compound; symmetry; case; method; remark; result
BaZnO2; Pnma; (100) surface, film thickness 11.9 Å; PBEsol; -; ionization potential (IP) 3.1 eV
SrPt2B; P3212; Al_B, 1-in-9 replacement; mBEEF; doubtful: it includes the strain energy of another functional's geometry; ΔE_sub -0.9 eV
Na2TlBiI6; R3; neutral Tl-on-Na antisite (site 2 of 2), 30-atom cell, from the pure elements; HSE06; doubtful: it includes the strain energy of another functional's geometry; formation energy E_f 1.4 eV
LaPt2Ga; Pnma; -; LDA; -; DOS within ~0.4 eV of E_F 0.519 states/eV per atom